| compound | symmetry | system | theory | remark | calculated largest energy gap near the Fermi level [eV] | calculated E_gap (HOMO-LUMO) [eV] | total spin moment per cell [Bohr magnetons] | maximum atom-resolved spin moment [Bohr magnetons] |
|---|---|---|---|---|---|---|---|---|
| Al6C3N2 | #166 | aluminum-site rhodium (next to 1 N), substituted fraction x = 1/24 | CAM-B3LYP | doubtful: the moment doesn't fit the electron count, so bands are partly filled on this k-mesh | 1.856 | 0.000 | 1 | 0.556 |